DFT results

Task: estimate the GGA-PBEsol result for CdZnO2 (P3m1, no. 156).
Answer: bulk modulus 117 GPa

Task: estimate the GGA-PBEsol result for the neutral point defect Zr_Hf in HfZr3 (P-6m2, no. 187) (36-atom cell, Zr-rich).
Answer: formation energy 0.0 eV

Q: What does GGA-PBE give for the neutral point defect V_Al in hexagonal close-packed Al (under -2.4% of biaxial strain in the (0001) plane, 36-atom cell, from the pure elements)?
A: The formation energy is 0.5 eV.
As measured, Al (phase not stated) has a vacancy formation energy of 0.66 eV (monovacancy formation enthalpy, positron annihilation).

Q: What does r²SCAN give for a thin film exposing the (100) face of NaAlSi (about 8 Å thick, with Tl for the outermost Al)?
A: The work function is 3.7 eV.

Q: What does GGA-PBEsol give for the TiPdGe (10-10) surface (P-62m, no. 189) (15.4 Å film) (remark: doubtful: it includes the strain energy of another functional's geometry)?
A: The surface energy is 2.0 J/m2.

Q: What does GGA-PBE give for the MgZnO2 (11-20) surface (P-6m2, no. 187) (7.0 Å film) (remark: doubtful: it includes the strain energy of another functional's geometry)?
A: The surface energy is 1.0 J/m2.

Task: estimate the MACE-MPA-0 (machine-learned potential) result for the GaAlNAs (11-20) surface (P3m1, no. 156) (5.3 Å film).
Answer: surface energy 0.6 J/m2

Q: What does GGA-PBE give for Ag3As (P63/mmc, no. 194)?
A: The density of states within about 0.2 eV of the Fermi level is 0.328 states/eV per atom.